amorphous In-Ga-Zn oxide (In:Ga:Zn = 2:2:1), O atom (of a hydroxyl; neighbours Zn at 1.99 Å (which has 4 O), In at 2.12 Å (6 O), In at 2.55 Å (6 O); H at 0.985 Å; 0.98 Å from the defect) at interstitial H (charge +1; as a hydroxyl; nearest metals Zn at 2.5 Å, Zn at 2.7 Å, Ga at 2.8 Å, In at 2.8 Å and In at 2.9 Å), 1 eV broadening, energy scale calibrated to ZnO's measured peak by LAK with a full core hole on r2SCAN geometries (remark: not checked against measurements; a learned potential made the glass) -> O K-edge XANES peak cross-section (only peak) 1.32 Mb
amorphous oxide of Ga and Zn in the atomic ratio 1:1, O atom (neighbours Ga at 1.87 Å (which has 4 O), Zn at 1.97 Å (4 O), Zn at 2.05 Å (4 O), Zn at 2.07 Å (4 O)), sample 7, generated by quenching, no defect introduced, smeared by 1 eV, energy axis anchored to the peak position measured for ZnO by r2SCAN with a full core hole (remark: not checked against measurements; a learned potential made the glass) -> O K-edge XANES peak cross-section (only peak) 1.27 Mb
amorphous oxide of In and Ga in the atomic ratio 1:5, mean spectrum of 8 random O atoms, sample 3, generated by quenching, no defect introduced, smeared by 1 eV, energy axis anchored to the peak position measured for ZnO by r2SCAN with half a core hole (remark: not checked against measurements; a learned potential made the glass) -> cross section at the 1st of 2 maxima in the O K-edge NEXAFS spectrum 1.04 Mb, X-ray absorption cross-section σ at the 2nd of 2 O K-edge peaks 1.03 Mb
amorphous In-Zn oxide (In:Zn = 2:1), O atom (neighbours Zn at 2.07 Å (which has 4 O), In at 2.12 Å (4 O), In at 2.17 Å (6 O), In at 2.24 Å (6 O)), defect-free, quenched sample 1, 1 eV broadening, energy scale calibrated to ZnO's measured peak by r2SCAN with half a core hole (remark: not checked against measurements; a learned potential made the glass) -> cross section at the 1st of 3 maxima in the O K-edge NEXAFS spectrum 0.99 Mb, X-ray absorption cross-section σ at the 2nd of 3 O K-edge peaks 1.14 Mb, O K-edge XANES peak cross-section (peak 3 of 3) 0.42 Mb
amorphous In-Ga-Zn oxide (In:Ga:Zn = 10:1:1), O atom (of a hydroxyl; neighbours Zn at 1.99 Å (which has 5 O), In at 2.25 Å (6 O), In at 2.33 Å (5 O); H at 0.988 Å; 0.99 Å from the defect) at interstitial H (charge +1; as a hydroxyl; nearest metals Zn at 2.5 Å, In at 2.8 Å, In at 2.9 Å, In at 2.9 Å and In at 3.0 Å), 1 eV broadening, energy scale calibrated to ZnO's measured peak by LAK with a full core hole on r2SCAN geometries (remark: not checked against measurements; a learned potential made the glass) -> O K-edge XANES peak cross-section (only peak) 1.24 Mb
InGaZnO4 (amorphous, quench rate = 3 K/ps), O atom (neighbours Ga at 1.96 Å (which has 4 O), In at 2.09 Å (5 O), In at 2.17 Å (5 O), Zn at 2.25 Å (5 O); 1.8 Å from the defect) at an O vacancy (charge +2; the missing O was bonded to 2 In and 1 Ga; nearest metals In at 2.0 Å, Ga at 2.1 Å, Ga at 2.5 Å, In at 2.7 Å and Ga at 3.3 Å), spectrum broadened by 1 eV, photon energies calibrated using the experimental ZnO peak by r2SCAN with half a core hole (remark: not checked against measurements; a learned potential made the glass) -> cross section at the 1st of 2 maxima in the O K-edge NEXAFS spectrum 1.32 Mb, X-ray absorption cross-section σ at the 2nd of 2 O K-edge peaks 0.77 Mb
In-Ga-Zn oxide (amorphous, 1:4:1 metal atomic ratio), O atom (neighbours Ga at 1.90 Å (which has 4 O), Ga at 1.93 Å (5 O), Ga at 2.01 Å (5 O), Zn at 2.05 Å (4 O); 2.34 Å from the defect) at an O vacancy (charge 0; the missing O was bonded to 1 In, 1 Ga and 2 Zn; nearest metals Zn at 1.7 Å, In at 1.7 Å, Zn at 1.8 Å, Ga at 2.4 Å and Ga at 3.6 Å), spectrum broadened by 1 eV, photon energies calibrated using the experimental ZnO peak by r2SCAN with half a core hole (remark: not checked against measurements; a learned potential made the glass) -> cross section at the 1st of 4 maxima in the O K-edge NEXAFS spectrum 1.59 Mb, X-ray absorption cross-section σ at the 2nd of 4 O K-edge peaks 1.15 Mb, O K-edge XANES peak cross-section (peak 3 of 4) 0.66 Mb, absolute height of the 4th of 4 oxygen K-edge XAS peaks 0.64 Mb
In-Ga-Zn oxide (amorphous, 2:3:1 metal atomic ratio), O atom (neighbours Ga at 1.91 Å (which has 5 O), Ga at 1.92 Å (6 O), Ga at 1.96 Å (6 O)), sample 4, generated by quenching, no defect introduced, smeared by 1 eV, energy axis anchored to the peak position measured for ZnO by r2SCAN with a full core hole (remark: not checked against measurements; a learned potential made the glass) -> cross section at the 1st of 3 maxima in the O K-edge NEXAFS spectrum 1.24 Mb, X-ray absorption cross-section σ at the 2nd of 3 O K-edge peaks 1.14 Mb, O K-edge XANES peak cross-section (peak 3 of 3) 0.82 Mb
In-Ga-Zn oxide (amorphous, 2:1:1 metal atomic ratio), O atom (neighbours Ga at 1.86 Å (which has 5 O), Ga at 1.88 Å (5 O), Zn at 2.10 Å (4 O), In at 2.14 Å (6 O)), sample 8, generated by quenching, no defect introduced, smeared by 1 eV, energy axis anchored to the peak position measured for ZnO by r2SCAN with a full core hole (remark: not checked against measurements; a learned potential made the glass) -> cross section at the 1st of 2 maxima in the O K-edge NEXAFS spectrum 0.84 Mb, X-ray absorption cross-section σ at the 2nd of 2 O K-edge peaks 1.31 Mb
In-Ga-Zn oxide (amorphous, 1:3:2 metal atomic ratio), O atom (of a hydroxyl; neighbours Ga at 1.88 Å (which has 5 O), Zn at 1.96 Å (4 O); H at 1.002 Å; 1.0 Å from the defect) at interstitial H (charge +1; as a hydroxyl; nearest metals Zn at 2.3 Å, Ga at 2.3 Å, Zn at 2.8 Å, Ga at 2.9 Å and Ga at 3.0 Å), spectrum broadened by 1 eV, photon energies calibrated using the experimental ZnO peak by LAK with a full core hole on r2SCAN geometries (remark: not checked against measurements; a learned potential made the glass; includes a lasting rearrangement of the glass) -> O K-edge XANES peak cross-section (only peak) 1.75 Mb
amorphous oxide of In and Ga in the atomic ratio 1:2, O atom (neighbours Ga at 1.97 Å (which has 5 O), In at 2.15 Å (5 O), Ga at 2.15 Å (6 O), In at 2.28 Å (6 O)), sample 1, generated by quenching, no defect introduced, smeared by 1 eV, energy axis anchored to the peak position measured for ZnO by LAK with a full core hole on r2SCAN geometries (remark: not checked against measurements; a learned potential made the glass) -> cross section at the 1st of 4 maxima in the O K-edge NEXAFS spectrum 0.98 Mb, X-ray absorption cross-section σ at the 2nd of 4 O K-edge peaks 1.03 Mb, O K-edge XANES peak cross-section (peak 3 of 4) 0.59 Mb, absolute height of the 4th of 4 oxygen K-edge XAS peaks 0.51 Mb
In-Ga-Zn oxide (amorphous, 4:1:1 metal atomic ratio), O atom (neighbours Ga at 1.83 Å (which has 4 O), In at 2.06 Å (5 O), In at 2.11 Å (5 O); 2.66 Å from the defect) at an O vacancy (charge +2; the missing O was bonded to 2 In and 1 Ga; nearest metals In at 2.3 Å, Ga at 2.6 Å, In at 2.8 Å, Zn at 3.0 Å and In at 3.8 Å), spectrum broadened by 1 eV, photon energies calibrated using the experimental ZnO peak by r2SCAN with half a core hole (remark: not checked against measurements; a learned potential made the glass) -> cross section at the 1st of 2 maxima in the O K-edge NEXAFS spectrum 0.94 Mb, X-ray absorption cross-section σ at the 2nd of 2 O K-edge peaks 1.05 Mb